tetragonal Nb2NiAl8 (space group P4/mmm) | LDA | volume 15.0 Å³/atom